{"compound": "SnZn₂Se₄", "space_group": "I-42m", "method": "r2SCAN meta-GGA", "volume [Å³/atom]": 26}